{"compound": "Ca2MoO5", "space_group": "C2", "method": "r²SCAN", "% change in a per 1% change in cell volume": 0.35, "percentage b-axis strain at 1% volumetric strain": 0.49, "percent expansion of the c axis for 1% volume expansion": 0.18}
{"compound": "MgCdO2", "space_group": "Cm", "method": "r²SCAN", "remark": "without LO-TO splitting", "maximum zone-center phonon frequency (no LO-TO splitting) [cm⁻¹]": 553}
{"compound": "orthorhombic PdSe2", "space_group": "Pbca", "method": "r2SCAN+rVV10", "remark": "may be too low, without LO-TO splitting", "high-frequency edge of the phonon DOS [cm⁻¹]": 271}
{"compound": "Zr2N2S", "space_group": "P-3m1", "system": "at 300 K", "method": "r²SCAN", "κL along a in a single 100 nm grain [W/mK]": 13, "κL along b in a single 100 nm grain [W/mK]": 13, "κL along c in a single 100 nm grain [W/mK]": 5.5}